compound; symmetry; method; remark; result
Ba2Zn2OSe2F2; I4/mmm; optB88-vdW; -; electron effective mass m* 0.34 m_0
monoclinic ordered CdSnP0.5As1.5; C2; SOGGA; -; E_form -0.1 eV atom⁻¹
trigonal Zn5MgSe6; P3m1; r²SCAN; -; ε(0) 9
LiVCoAl; F-43m; vdW-DF-cx; doubtful: the gap is so narrow that the bands may be inverted; electron effective mass m* 0.49 m_0